{"compound": "NaScF4", "space_group": "P-6", "system": "(11-20) plane strained biaxially by +2%, remaining dimensions unchanged", "method": "r²SCAN", "energy difference ΔE with respect to the unstrained lattice [meV atom⁻¹]": 5.155, "average in-plane normal stress (+ tensile, − compressive) [GPa]": 4.369}
{"compound": "BiSbTe3", "space_group": "R3m", "system": "[11-20]–[1-100] shear strain: +3%", "method": "SevenNet-0+D3(BJ) (machine-learned potential)", "energy difference ΔE with respect to the unstrained lattice [meV atom⁻¹]": 1.404, "tangential stress [GPa]": 0.460}
{"compound": "SnGe3Si8", "space_group": "P3m1", "system": "(0001) plane strained biaxially by +2.4%, remaining dimensions unchanged", "method": "GFN1-xTB (tight binding)", "energy difference ΔE with respect to the unstrained lattice [meV atom⁻¹]": 14.04, "average in-plane normal stress (+ tensile, − compressive) [GPa]": 3.698}
{"compound": "3R-MoSSe", "space_group": "R3m", "system": "+2% uniaxial strain along [11-20]", "method": "MACE-MPA-0+D3(BJ) (machine-learned potential)", "energy difference ΔE with respect to the unstrained lattice [meV atom⁻¹]": 4.991, "uniaxial normal stress (compression negative) [GPa]": 4.193}
{"compound": "HfSiC2", "space_group": "Cm", "system": "-1% isotropic strain within the (001) plane", "method": "LDA", "energy difference ΔE with respect to the unstrained lattice [meV atom⁻¹]": 3.215, "average in-plane normal stress (+ tensile, − compressive) [GPa]": -4.479}
{"compound": "HfZr2MoC2N2", "space_group": "Cm", "system": "+2.25% isotropic strain within the (001) plane", "method": "MACE-MPA-0 (machine-learned potential)", "energy difference ΔE with respect to the unstrained lattice [meV atom⁻¹]": 11.75, "average in-plane normal stress (+ tensile, − compressive) [GPa]": 6.575}
{"compound": "Ga5As3Sb2", "space_group": "Cm", "system": "-0.75% isotropic strain within the (001) plane", "method": "PBE", "energy difference ΔE with respect to the unstrained lattice [meV atom⁻¹]": 1.087, "average in-plane normal stress (+ tensile, − compressive) [GPa]": -0.824}
{"compound": "GeSi5", "space_group": "C2/m", "system": "uniaxial strain ε = -2% along [010]", "method": "PET-OMAD-S (machine-learned potential)", "energy difference ΔE with respect to the unstrained lattice [meV atom⁻¹]": 3.520, "uniaxial normal stress (compression negative) [GPa]": -2.749}
{"compound": "CsTlCl3", "space_group": "Fm-3m", "system": "-3% biaxial strain in the (001) plane, other dimensions held", "method": "SevenNet-l3i5 (machine-learned potential)", "energy difference ΔE with respect to the unstrained lattice [meV atom⁻¹]": 9.761, "average in-plane normal stress (+ tensile, − compressive) [GPa]": -1.569}
{"compound": "MnCoNi6", "space_group": "P4/mmm", "system": "under uniaxial strain of -3% in the [110] direction, other dimensions fixed", "method": "PBEsol", "remark": "doubtful", "energy difference ΔE with respect to the unstrained lattice [meV atom⁻¹]": 12.49}
{"compound": "CdHgZn2S4", "space_group": "P3m1", "system": "+2.4% isotropic strain within the (0001) plane", "method": "Stillinger-Weber (force field)", "energy difference ΔE with respect to the unstrained lattice [meV atom⁻¹]": 11.38, "average in-plane normal stress (+ tensile, − compressive) [GPa]": 3.336}
{"compound": "Mn2CoNiGe2", "space_group": "P-6m2", "system": "-0.5% isotropic strain within the (0001) plane", "method": "PET-OMat-S (machine-learned potential)", "energy difference ΔE with respect to the unstrained lattice [meV atom⁻¹]": 0.691, "average in-plane normal stress (+ tensile, − compressive) [GPa]": -1.800}
{"compound": "TiO2", "space_group": "P3121", "system": "-0.5% uniaxial strain along [0001]", "method": "WC", "energy difference ΔE with respect to the unstrained lattice [meV atom⁻¹]": -0.155, "uniaxial normal stress (compression negative) [GPa]": -0.131}
{"compound": "CoPdNi2Si8", "space_group": "Cm", "system": "-0.8% isotropic strain within the (001) plane", "method": "MACE-MPA-0 (machine-learned potential)", "energy difference ΔE with respect to the unstrained lattice [meV atom⁻¹]": 0.916, "average in-plane normal stress (+ tensile, − compressive) [GPa]": -1.296}
{"compound": "mullite-type Bi2Al4O9", "system": "+2% isotropic strain within the (001) plane", "method": "PBEsol", "energy difference ΔE with respect to the unstrained lattice [meV atom⁻¹]": 6.345, "average in-plane normal stress (+ tensile, − compressive) [GPa]": 4.481}
{"compound": "TaGe2", "space_group": "P6222", "system": "+3% uniaxial strain along [0001]", "method": "PET-OMat-S (machine-learned potential)", "energy difference ΔE with respect to the unstrained lattice [meV atom⁻¹]": 10.52, "uniaxial normal stress (compression negative) [GPa]": 6.697}
{"compound": "HfNbO4", "space_group": "R-3m", "system": "+3.6% uniaxial strain along [0001], other dimensions held", "method": "r²SCAN", "remark": "doubtful", "energy difference ΔE with respect to the unstrained lattice [meV atom⁻¹]": 12.97}
{"compound": "Ge2Bi2Te5", "space_group": "Cm", "system": "+1.6% biaxial strain in the (001) plane, other dimensions held", "method": "PBE", "energy difference ΔE with respect to the unstrained lattice [meV atom⁻¹]": 3.780, "average in-plane normal stress (+ tensile, − compressive) [GPa]": 1.172}
{"compound": "SrCa2F6", "space_group": "I4/mmm", "system": "uniaxial strain ε = +3% along [100]", "method": "PBEsol", "energy difference ΔE with respect to the unstrained lattice [meV atom⁻¹]": 3.133, "uniaxial normal stress (compression negative) [GPa]": 2.588}
{"compound": "MgSn2O3", "system": "sheet, +4% uniaxial strain along a shortest lattice vector", "method": "LDA", "energy difference ΔE with respect to the unstrained lattice [meV atom⁻¹]": 13.95, "uniaxial stress as force per unit width (positive for tension) [N/m]": 3.156}
{"compound": "Cd6S3Se2Te", "space_group": "Cm", "system": "uniaxial strain ε = +0.5% along [100]", "method": "Stillinger-Weber (force field)", "energy difference ΔE with respect to the unstrained lattice [meV atom⁻¹]": 0.188, "uniaxial normal stress (compression negative) [GPa]": 0.426}
{"compound": "Ga5P4As", "space_group": "R3m", "system": "[0001]–[1-100] shear strain: +1.5%", "method": "PBE", "energy difference ΔE with respect to the unstrained lattice [meV atom⁻¹]": 0.646, "tangential stress [GPa]": 0.644}
{"compound": "Cu2NiSnS4", "space_group": "I-4", "system": "-2.25% isotropic strain within the (001) plane", "method": "SevenNet-l3i5 (machine-learned potential)", "energy difference ΔE with respect to the unstrained lattice [meV atom⁻¹]": 3.204, "average in-plane normal stress (+ tensile, − compressive) [GPa]": -1.185}
{"compound": "Y3Sc2InN6", "space_group": "Cm", "system": "-1% isotropic strain within the (001) plane", "method": "PBEsol", "energy difference ΔE with respect to the unstrained lattice [meV atom⁻¹]": 3.329, "average in-plane normal stress (+ tensile, − compressive) [GPa]": -3.983}